DFT results

HISS predicts that the (110) surface plane of HfPd<sub>4</sub>Zn<sub>5</sub> (P4/mmm, tetragonal) (8.7 Å thick film) has a vacuum work function of 4.50 eV. optPBE-vdW gives the (010) surface of HfNiSi3 (Cmmm) (10.1 Å film) a vacuum work function of 5.50 eV. GGA-PBEsol predicts that the (001) surface plane of LaAuZn<sub>2</sub> (Cmcm, orthorhombic) (13.5 Å thick film) has a vacuum work function of 3.93 eV. TASK gives the (0001) surface plane of FePt<sub>3</sub> (P6<sub>3</sub>/mmc, hexagonal) (8.9 Å thick film) a vacuum work function of 5.10 eV. r²SCAN gives the (100) surface plane of RuPt<sub>4</sub>Pd<sub>3</sub> (I4/mmm, tetragonal) (9.7 Å thick film) a vacuum work function of 5.32 eV. GGA-PBEsol gives the (101) surface plane of Y<sub>3</sub>Ag<sub>2</sub>In (P4/mmm, tetragonal) (10.3 Å thick film) a vacuum work function of 3.48 eV. GAM predicts that the (111) surface plane of Hf<sub>3</sub>Si (Pm-3m, cubic) (4.9 Å thick film) has a vacuum work function of 4.01 eV. GGA-PBEsol predicts that the (110) surface plane of ordered Ta<sub>1.5</sub>Nb<sub>0.5</sub>Mo (P4/mmm, tetragonal) (9.1 Å thick film) has a vacuum work function of 4.66 eV. GGA-PBEsol predicts that the (100) surface plane of Cu<sub>7</sub>Al<sub>3</sub> (C2/m, monoclinic) (6.4 Å thick film) has a vacuum work function of 4.44 eV. HSE gives the (10-10) surface of Ta4Nb5 (P-3m1) (4.0 Å film) a vacuum work function of 3.90 eV. HSE gives the (001) surface plane of PdNi<sub>4</sub>S<sub>8</sub> (F-43m, cubic) (9.4 Å thick film) a vacuum work function of 5.73 eV. DFT-LDA predicts that the (100) surface of ZrIn2Al (I4/mmm) (8.2 Å film) has a vacuum work function of 4.09 eV. HISS gives the (101) surface of Mg2TaPt3 (P4/mmm) (11.1 Å film) a vacuum work function of 4.22 eV. HISS predicts that a slab cut parallel to the (100) plane of Mg<sub>2</sub>Ru<sub>2</sub>Sn (~10 Å thick, indexed on the ordered crystal's axes, outermost Mg replaced by Ag) (remark: doubtful: the cells may be in different spin or electronic states, so their differences needn't come from the stated change) has a vacuum work function of 4.31 eV. HSE gives the (100) surface of TiWO3 (C2/m) (20.8 Å film) a vacuum work function of 3.81 eV. vdW-DF2 gives the (11-20) surface of Hf2GaC (R-3m) (9.8 Å film) a vacuum work function of 3.92 eV.